| compound | system | theory | remark | quadrupole coupling C_Q of ¹¹⁵In [MHz] | field-gradient asymmetry η |
|---|---|---|---|---|---|
| amorphous InGaZnO4 (cooled at 3 K/ps) | In atom (neighbours O at 2.01, 2.03, 2.05 and 2.14 Å; nearest metal Zn at 2.86 Å; 2.47 Å from the defect) at an O vacancy (charge +2; the missing O was bonded to 1 In, 1 Ga and 2 Zn; nearest metals Zn at 2.1 Å, Zn at 2.3 Å, In at 2.5 Å, Zn at 3.0 Å and Ga at 3.1 Å) | HSE06 on r2SCAN geometries | such values missed their lab check, which had only other elements; a learned potential made the glass; includes a lasting rearrangement of the glass | 279 | 0.55 |